SrCa2SnH2 in Cmcm by r²SCAN → energy separation between the two highest valence bands 0.16 eV
C10H13ClN4O5S2 in P-1 by r2SCAN+rVV10 → energy separation between the two highest valence bands 0.00 eV
C15H10N2O in P-1 by r2SCAN+rVV10 → energy separation between the two highest valence bands 0.00 eV
Si in P2_1/m by r²SCAN → energy separation between the two highest valence bands 0.00 eV
PbPtH2F8 in C2/m by r2SCAN+rVV10 → energy separation between the two highest valence bands 0.25 eV
RbYBe2Cl8 in R-3 by r2SCAN+rVV10 → energy separation between the two highest valence bands 0.12 eV
PON3H6 in P21/c by r2SCAN+rVV10 → energy separation between the two highest valence bands 0.00 eV
NaAgC5O5·2H2O in Pbcm by r2SCAN+rVV10 → energy separation between the two highest valence bands 0.03 eV
Rb3ScNb2O8 in P-3m1 by r²SCAN → energy separation between the two highest valence bands 0.00 eV
K2SiTe3O12 in R-3m by r²SCAN → energy separation between the two highest valence bands 0.22 eV
FrRbAs3 in Fmmm by r2SCAN+rVV10 → energy separation between the two highest valence bands 0.69 eV
BiScSe3 in P21/m by r2SCAN+rVV10 → energy separation between the two highest valence bands 0.21 eV
Sc3InS6 in R3 by r²SCAN → energy separation between the two highest valence bands 0.01 eV
Y2S3 in C2/c by r2SCAN+rVV10 → energy separation between the two highest valence bands 0.06 eV
AlSiTe3 in P-31m by r2SCAN+rVV10 → energy separation between the two highest valence bands 0.00 eV
BaSnSeS in P63mc by r2SCAN+rVV10 → energy separation between the two highest valence bands 0.45 eV
RhF3 in R-3c by r²SCAN → energy separation between the two highest valence bands 0.34 eV
phenacite-type Zn2GeO4 by r²SCAN → energy separation between the two highest valence bands 0.00 eV
Bi3SbO7 in C222_1 by r²SCAN → energy separation between the two highest valence bands 0.00 eV
Rb2NaAl3F12 in P2_1/m by r²SCAN → energy separation between the two highest valence bands 0.00 eV
SrV2O6 in C222 by r²SCAN → energy separation between the two highest valence bands 0.00 eV
ZnInON in Pmc21 by r²SCAN → energy separation between the two highest valence bands 0.00 eV
Tl2AgScCl6 in R-3 by r2SCAN+rVV10 → energy separation between the two highest valence bands 0.00 eV
Ba2OS in Pmn2_1 by r2SCAN+rVV10 → energy separation between the two highest valence bands 0.00 eV